low-k organosilicate glass (SiCOH) with a 2:3 CH3:Si ratio (Si27C18O45H54 supercell), reaction Si-O + H2 → Si-H + H-O of one molecule with one Si-O bond, before reaction, with the molecule sitting by one 1.63 Å bond chosen for a low TS, where the attacked Si has bonds to 3 O and 1 C, and the leaving O to 2 Si with a bond angle of 134° by r2SCAN+rVV10 (remark: the glass is a bond-switching model) -> Bader charge on Si at the site of attack 3.14 e, net Bader charge on the departing O -1.64 e, Bader charge on the attacking H atom of the molecule -0.01 e, Bader charge on the transferred H atom 0.01 e
hydrogenated amorphous silicon carbonitride (SiCN:H) with 39% H (modelled as Si36N22C28H54), reaction Si-N + NH3 → Si-NH2 + H-N of one molecule with one Si-N bond, at one 1.77 Å bond picked for a low transition state, with the attacked Si bonded to 3 N and 1 C, and the leaving N to 3 Si at angles of 118° and 122° to the bond, in the product by r2SCAN+rVV10 (remark: the glass is a bond-switching model) -> Bader charge on Si at the site of attack 3.05 e, net Bader charge on the departing N -2.03 e, Bader charge of the nitrogen from the molecule -1.68 e, Bader charge on the transferred H atom 0.48 e
non-crystalline SiO2, reaction Si-O + HCl → Si-Cl + H-O of one molecule with one Si-O bond, at one 1.63 Å bond picked for a low product, with the attacked Si bonded to 4 O, and the leaving O to 2 Si at an angle of 143° to the bond, with the molecule beside it, before it reacts by r2SCAN+rVV10 (remark: a learned potential made the glass) -> Bader charge on Si at the site of attack 3.27 e, net Bader charge on the departing O -1.63 e, Bader charge of the chlorine from the molecule -0.34 e, Bader charge on the transferred H atom 0.34 e